Simulation summary

Crystal, Space group, Case, Method, Result, experimental value
Sc5Pd4Zn, P4/mmm, "neutral Sc-on-Zn antisite, 40-atom cell", SOGGA, density of states N(E) averaged over approximately E_F ± 0.4 eV 0.872 states/eV per atom, -
PbTe3, P4/nmm, "Cl substituting for Te (next to 6 Te), 1 in 24", HSE06 hybrid DFT, density of states N(E) averaged over approximately E_F ± 0.4 eV 0.372 states/eV per atom, -
Ir2Pt2Ni, C2/m, -, SOGGA, density of states N(E) averaged over approximately E_F ± 0.4 eV 1.417 states/eV per atom; spin polarization around the Fermi energy -4.37 %; maximum local spin moment 0.210 μ_B, -
intermetallic Y2RhAl8, P4/mmm, "Va(Al)^{0} (site 1 of 3), 33-site supercell", r2SCAN meta-GGA, density of states N(E) averaged over approximately E_F ± 0.4 eV 0.288 states/eV per atom, -
triiron aluminide, Fm-3m, -, optB86b-vdW, density of states N(E) averaged over approximately E_F ± 0.4 eV 1.048 states/eV per atom; spin polarization around the Fermi energy -33.34 %; maximum local spin moment 2.376 μ_B, "ordered moment = 2.14 μB (ordered bcc, for Fe, Fe site with eight Fe neighbours)"
Ba3Au2Ge4, C2/m, "neutral Ge vacancy (next to 2 Au and 1 Ge), 27-atom cell", r2SCAN meta-GGA, density of states N(E) averaged over approximately E_F ± 0.4 eV 0.488 states/eV per atom, -
lanthanum rhodium gallium silicide (La2Rh3GaSi4), P-4m2, "Va(Si)^{0} (site 2 of 3), 30-site supercell", DFT (PBEsol), density of states N(E) averaged over approximately E_F ± 0.4 eV 0.572 states/eV per atom, -
NbMo3, P4/mmm, -, r2SCAN meta-GGA, density of states N(E) averaged over approximately E_F ± 0.4 eV 0.505 states/eV per atom, -
TaNbCN, P3m1, "Cl substituting for N (site 3 of 3), 1 in 12", DFT (PBEsol), density of states N(E) averaged over approximately E_F ± 0.4 eV 0.376 states/eV per atom, -
Ge5Te6, C2/m, -, TM, density of states N(E) averaged over approximately E_F ± 0.4 eV 0.469 states/eV per atom, -
ruthenium copper oxide (Ru2CuO6), P42/mnm, "Va(Cu)^{0}, 36-site supercell", GAM, density of states N(E) averaged over approximately E_F ± 0.4 eV 0.604 states/eV per atom, -
cobalt niobium sulfide (CoNb3S6), P6322, "Sb(Nb) (site 1 of 2), site fraction 1/12", DFT (PBEsol), density of states N(E) averaged over approximately E_F ± 0.4 eV 0.520 states/eV per atom, -